Within HSE06 with independent particles, CsGdSe4 in #125 is found to have an electronic permittivity by independent particles on HSE06's bands of 6.22 and an absorption coefficient at 193 nm on HSE06's bands of 92.43 per μm. Within HSE06 with independent particles, SrMnPF in #129 is found to have an electronic permittivity by independent particles on HSE06's bands of 6.09 and an absorption coefficient at 193 nm on HSE06's bands of 85.96 per μm.